Simulation summary

Within a mean-field microkinetic model on RPBE//rev-vdW-DF2 (worse than guessing on published processes), thermal ALD of Mo on Mo(111) from MoO2Cl2, then H2O (doses: 10 Pa for 2 s then 100 Pa for 10 s, with 5 s purges) (remark: this model missed its lab check; a real surface may go on oxidising; saturation is unsure, as dense layers rebuild the surface; no growth of Mo; that may be false, as this functional puts deposition too far uphill) is found to have a net Mo growth per cycle (100 °C) of 0.00 atoms/nm².

Within RPBE//r2SCAN+rVV10, the reaction O-Si(SiCl3)Cl2* + NH3 → O-SiCl2(NH2)* + SiHCl3 (co-reactant's ligand exchange; following O-H* + Si2Cl6 → O-Si(SiCl3)Cl2* + HCl; the grafted Si is bonded to one O of the surface; SiCl3 = trichlorosilyl) on α-cristobalite SiO2(101) with 4.9 single silanols per nm² (1.63 nm² cell) (remark: r2SCAN+rVV10 missed its lab check on barriers) is found to have an activation barrier (from the adsorbed state) of 1.09 eV, a transition-state energy (relative to the separated reactants) of 0.97 eV and a reverse barrier (from the adsorbed products) of 1.43 eV.

Within PBE0-D3(BJ)//ωB97X-D3(BJ), the gas-phase ion-pair formation e⁻ + NbO(OH)(OiPr)2 → Nb(OH)(OiPr)2⁺ + O⁻ + e⁻ (remark: not checked against measurements) is found to have a thermochemical threshold energy at 0 K of 11.85 eV.

Within r²SCAN, cleavage fracture on (101̄1) planes in TaLiO₃ in R3c (LiNbO₃ structure type, corrugated cleavage plane, 0.60 Å interlock, both surfaces O-terminated) (remark: may depend on the slab's thickness; this cut was chosen for its relaxed work, and a flat one may break fewer bonds) is found to have a rigid separation energy (rigidly separated, far apart) of 6.025 J/m².

Within LAK on r2SCAN geometries, an O atom (bonded to 3 In and 1 Ga at 2.06 to 2.31 Å) in amorphous phase of In-Ga-Zn-O with 10:1:1 cation stoichiometry (pristine, quenched model 7) (remark: such values missed their lab check; a learned potential made the glass) is found to have a quadrupole coupling C_Q of ¹⁷O of 1.64 MHz.

the transition structure for formation of SiBr₂(CH₃)₂ and Al(CH₃)₂Br via gas-phase ligand exchange of SiBr₃CH₃ with Al(CH₃)₃ (singlet-state reaction) was studied in ωB97X-D3(BJ), where its magnitude of the imaginary frequency equals 108 cm-1 and its total Hirshfeld charge on the first reactant's atoms equals 0.00 e.

Within PBEsol on rescaled r2SCAN geometries, interstitial P in Ni2Al3 in P-3m1 (P takes a site of Al and pushes that atom out, under 1 bar each of PH3 and H2, if no compound forms) (remark: not checked against measurements) is found to have a log10 of the solubility in P atoms per host atom (100 °C) of -6.1 and a log10 of the solubility in P atoms per host atom (400 °C) of -3.1.

a slab of Si₀.₅Ge₀.₅(100)-(2×1) with each dimer atom's dangling bond saturated by one H and a further 19.6 O atoms adsorbed per nm² (1.23 nm^2 surface supercell) was studied in r2SCAN+rVV10 (remark: a rebuilt layer, which a real surface needn't reach; one random arrangement of the alloy), where its mean Bader charge before the modification (lifted surface Si bonded to 4 O of the added atoms) equals 0.63 e and its mean Bader charge after the modification (lifted surface Si bonded to 4 O of the added atoms) equals 3.34 e.

adsorbed BCl₃ on clean TaC(100) (adsorbed without dissociation, 0.78/nm²) was studied in r2SCAN+rVV10, where its deformation energy of the surface equals 0.48 eV, its deformation energy of the adsorbate equals 2.95 eV, its interaction energy of the deformed adsorbate and surface equals -5.67 eV, its nonlocal dispersion term of the adsorption energy equals -0.50 eV, its zero-point energy change on adsorption equals 0.00 eV and its highest harmonic wavenumber of the adsorbate equals 905 cm-1.

Within PBE0-D3(BJ)/SMD//B3LYP-D4, the reaction of HBr with AlCl₂(H₂O)–NH₂ (model compound for AlN) that cleaves the Al–N linkage in aqueous solution (extra explicit H2O: 3, etchant: 1 mol/L, preassociated, pathway: metal binds incoming ligand first) (remark: this method missed its lab check; includes the metal's uptake of water; the metal may hold too few waters) is found to have a Gibbs energy of the reactant complex relative to the separated reactants (25 °C) of -31.2 kJ/mol, a Gibbs energy of the first transition state relative to the separated reactants (Al-Br forms, 25 °C) of 3.2 kJ/mol, a Gibbs energy of the intermediate relative to the separated reactants (with the bond whole and a new group other than water on the metal, 25 °C) of 1.8 kJ/mol, a Gibbs energy of the second transition state relative to the separated reactants (Al-N breaks and H transfer, 25 °C) of 61.2 kJ/mol and a Gibbs energy of the product complex relative to the separated reactants (25 °C) of -10.6 kJ/mol.

Bi on Si's site next to interstitial N in diamond cubic Si in Fd-3m (charge +1, spin 1/2, about Cs symmetry, nucleus: Si with 3 Si at 2.34 Å and 1 Bi at 2.71 Å, 6.0 Å from the atom with the most spin) was studied in PBEsol on HSE06 geometries (remark: sensitive to the k-mesh; the isotropic part lacks core polarization), where its isotropic ²⁹Si hyperfine coupling a equals -44.2 MHz and its axial ²⁹Si hyperfine coupling b (A∥ = a + 2b) equals -15.9 MHz.

a Ga vacancy near the interface of pseudomorphic Al0.5Ga0.5N on GaN(0001) (4.2 Å into the GaN from interface 2, the N face, (000-1), of GaN against Al0.5Ga0.5N, at a site bonded to 4 N, Fermi level at the VBM of GaN, against α-Ga) was studied in r²SCAN (remark: one site in one model; the defect moves or rebonds away from this site; not checked against measurements), where its formation energy (charge +4) equals 7.54 eV, its formation energy (charge +3) equals 7.13 eV and its formation energy (charge +2) equals 7.46 eV.

Within HSE06, a vanadium atom occupying a silicon lattice site next to a germanium atom occupying a silicon lattice site in 4H-SiC in P6₃mc (4H polytype, charge 0, spin 1/2, on the hexagonal site of Si and the quasi-cubic site of Si, about Cs symmetry, nucleus: C with 2 Si at 1.86 Å, 1 Ge at 1.96 Å and 1 V at 1.98 Å, 1.98 Å from the atom with the most spin) is found to have a principal ¹³C hyperfine value (smallest in size) of -19.8 MHz, a principal ¹³C hyperfine value (middle in size) of -21.2 MHz, a principal ¹³C hyperfine value (largest in size) of -23.5 MHz and a core-polarization part of the isotropic ¹³C hyperfine coupling of 3.14 MHz.

the intermediate in the aqueous oxidation of the Si-Si bond of SiH-Si at a corner of a ten-atom cage cut from silicon and capped with H, as on a (111) face (a cluster model of silicon) by H2O2 with F⁻ (3 further explicit waters, etchant at 1 mol/L, its parts already together, multistep oxidation; at this point: with the bond whole) was studied in B3LYP-D4/C-PCM, where its Si-Si distance (bond to the leaving group) equals 2.370 Å.

rutile TiO2 with 1 In for Ti and 1 Sb for Ti in 16 formula units (lowest arrangement found, stress-free, space group P1, the ideal rutile cell's axes a ≤ b, single domain at 0 K and fixed strain) was studied in r2SCAN+rVV10 with PBEsol's Born charges and ε∞ (remark: this method missed its lab check; the rutile cell can't hold a distortion that may lower it; functionals disagree on whether it's polar; seems to include a switch that may be irreversible; the cell is polar, so this may be a frozen ferroelectric's response; undoped rutile TiO2 comes out much too soft), where its permittivity between fields of ±1 MV/cm (along b) equals 230, its polarization induced by 1 MV/cm (along b, in the stiffer sense) equals 10.51 μC/cm², its energy density stored at 1 MV/cm (along b, in the stiffer sense) equals 4.46 J/cm³, its polarization induced by 1 MV/cm (along b, in the softer sense) equals 29.95 μC/cm² and its energy density stored at 1 MV/cm (along b, in the softer sense) equals 4.58 J/cm³.

Within r2SCAN ΔSCF on r2SCAN+rVV10 geometries, a Cl atom (bonded to 3 Co of the surface; one of 2 alike) of reacted SOCl2 (split into S (on Co), O (on Co) and 2 × Cl (on Co)) on bare (0001)-oriented cobalt surface (θ = 1.19 nm⁻²) (remark: other products may be lower) is found to have a core-level Cl 2p3/2 binding energy (from the Fermi level, calibrated to one measured line) of 198.60 eV.

Within HSE06, Hf on Y's site next to a vacancy of O in cubic Y2O3 in Ia-3 (charge 0, spin 1/2, on the Y site with 6 O at a mean 2.28 Å, about C1 symmetry, nucleus: Y with 5 O at 2.27 to 2.34 Å, 3.92 Å from the atom with the most spin) is found to have a net spin on the atom (in its Voronoi cell) of 0.207 electrons, a net s spin on the atom (in its PAW sphere) of 0.014 electrons, a net p spin on the atom (in its PAW sphere) of 0.024 electrons, a net d spin on the atom (in its PAW sphere) of 0.093 electrons and a net f spin on the atom (in its PAW sphere) of 0.001 electrons.

Within LAK on r2SCAN geometries, an In atom (neighbours O at 2.07, 2.10, 2.11, 2.23, 2.41 and 2.54 Å; nearest metal In at 3.13 Å; 5.54 Å from the defect) at an O vacancy holding one H (charge 0; as H on metal; the missing O was bonded to 3 In; nearest metals In at 2.3 Å, In at 2.3 Å, In at 3.0 Å, Zn at 3.2 Å and Ga at 3.2 Å) in low-density a-InGaZnO₄ model with ρ = 4.75 g·cm⁻³ (remark: a learned potential made the glass; this form is never the stable one in HSE06) is found to have a net s spin on the atom (in its PAW sphere) of 0.002 electrons, a net p spin on the atom (in its PAW sphere) of -0.001 electrons and a net d spin on the atom (in its PAW sphere) of 0.000 electrons.

Within r2SCAN on HSE06 geometries, Zr on Hf's site next to interstitial O in monoclinic HfO2 in P21/c (charge +1, spin 1/2, about C1 symmetry, nucleus: Hf with 7 O at 2.05 to 2.26 Å, 3.22 Å from the atom with the most spin) (remark: this charge is never the stable one; the isotropic part lacks core polarization) is found to have an isotropic ¹⁷⁷Hf hyperfine coupling a of -6.14 MHz and an axial ¹⁷⁷Hf hyperfine coupling b (A∥ = a + 2b) of 0.43 MHz.

An O atom (bonded to 3 In and 1 Ga; 2.84 Å from the defect) at an O vacancy holding two H (charge 0; as two H on metals; the missing O was bonded to 3 In and 1 Ga; nearest metals In at 2.1 Å, Ga at 2.2 Å, In at 2.4 Å, In at 2.4 Å and Ga at 3.7 Å) in amorphous phase of In-Ga-Zn-O with 3:2:1 cation stoichiometry was studied in r²SCAN (remark: not checked against measurements; a learned potential made the glass; with the core hole its sign may differ), where its initial-state O 1s binding-energy shift (relative to its element's mean in the defect-free film) equals 0.17 eV and its initial-state O 1s binding-energy shift (relative to the same atom without the defect) equals 0.12 eV.

Within rev-vdW-DF2, the reaction Rh(hfac)(CO)2* → Rh(hfac)(CO)* + CO* on Rh(211) precovered with 5.6 CO per nm² (1.78 nm² cell, hfac: hexafluoroacetylacetonate) (remark: this method missed its lab check on clean surfaces' barriers) is found to have an activation barrier from the adsorbed reactant of 0.20 eV and an energy of the transition state relative to the gas-phase reactant of -2.28 eV.

Within r2SCAN with semicore states, an O atom (bonded to 4 Zn at 1.97 to 2.05 Å) in amorphous In-Zn oxide (In:Zn = 1:5) (defect-free, quenched sample 5) (remark: such values missed their lab check; a learned potential made the glass) is found to have a quadrupole coupling C_Q of ¹⁷O of 4.34 MHz.

The ligand transfer O* + TiF4 → O-TiF3* + F*, which hands F to a top Zn atom (originally bonded to 3 O) on clean (101̄0)-oriented slab of wurtzite ZnO (1.34 nm^2 surface supercell) was studied in ωB97M-V//r2SCAN+rVV10 (remark: not checked against measurements; a higher saddle may lie on the way; includes a rearrangement of the surface; the ligand ends on another atom; the saddle may be that of another motion), where its reverse barrier equals 0.95 eV.

Within HSE06-D3(BJ)//r2SCAN+rVV10, the etch step (*N)2(*NH)SiF + CHF3(g) → (*N)2SiF2 + *NH(CHF2) (CHF3 breaking the Si-N back bond (to *NH)) on amorphous Si3N4 with 4.3 F and 4.3 NH per nm² (at the Si that starts bonded to F at 1.59, N at 1.69, N at 1.80 and N at 1.84 Å, whose 1.69 Å bond breaks, 1.16 nm² cell) (remark: not checked against measurements; one patch of a glass that a learned potential made; one site of one small amorphous model; other bonds change too; the surface is metastable, as it has a lower form) is found to have a reaction energy (from the separated reactants to the product, at the best site found) of 1.64 eV.